Within r2SCAN with HSE06's shift, amorphous Ge$_{34}$Te$_{30}$Sb$_{20}$S$_{16}$ (remark: a learned potential made the glass; this method failed a lab check: Tauc gap, between like materials) is found to have a calculated Tauc gap of 0.482 eV.
Within r2SCAN with HSE06's shift, amorphous Se$_{69}$Te$_{24}$Ge$_7$ is found to have a calculated Tauc gap of 1.243 eV.
amorphous Te$_{60}$Se$_{34}$Ge$_6$ was studied in r2SCAN with HSE06's shift, where its calculated Tauc gap equals 0.823 eV and its refractive index at 1550 nm equals 3.812.
Within r2SCAN with HSE06's shift, amorphous Te$_{50}$Sb$_{33}$Ge$_{17}$ (remark: a learned potential made the glass; this method failed a lab check: Tauc gap, between like materials) is found to have a calculated Tauc gap of 0.578 eV.
amorphous As10Se62Te28 was studied in r2SCAN with HSE06's shift, where its calculated Tauc gap equals 1.150 eV and its refractive index at 1550 nm equals 3.058.
amorphous S$_{59}$Sb$_{24}$Te$_{17}$ was studied in r2SCAN with HSE06's shift, where its calculated Tauc gap equals 1.422 eV and its refractive index at 1550 nm equals 2.793.
Within r2SCAN with HSE06's shift, amorphous Sb58Se42 (remark: a learned potential made the glass; this method failed a lab check: Tauc gap, between like materials) is found to have a calculated Tauc gap of 0.591 eV.
amorphous Se$_{36}$Sb$_{33}$Ge$_{31}$ was studied in r2SCAN with HSE06's shift (remark: a learned potential made the glass; this method failed a lab check: Tauc gap, between like materials), where its calculated Tauc gap equals 0.497 eV.